Cs<sub>3</sub>Pb<sub>2</sub>NpS<sub>6</sub> in C2/m, #12; r2SCAN+rVV10; conduction-band effective mass 9.90 m_0
K2CdZnF6 in Fm-3m; r²SCAN; conduction-band effective mass 0.48 m_0